Calculated properties

LiNbO3-type ZnTiO3 (space group R3c), Pb substituting for Ti, 1 in 8 by DFT (LDA) (remark: doubtful: it includes the strain energy of another functional's geometry) -> ΔE_sub 7.24 eV